Simulation summary

wurtzite ZnO, vacancy–vacancy complex (VO–VO), charge +1, spin 1/2, about C1 symmetry, nucleus: Zn with 3 O at 1.95 to 1.97 Å, 5.58 Å from the atom with the most spin by HSE06 hybrid DFT (remark: this charge is never the stable one) → CQ(⁶⁷Zn) 22.9 MHz, electric field gradient asymmetry parameter 0.19, local spin population from Voronoi analysis 0.035 electrons, net s-electron spin within the atom's projector augmented-wave sphere 0.008 electrons, spin-up minus spin-down p occupation in the atom's PAW sphere 0.008 electrons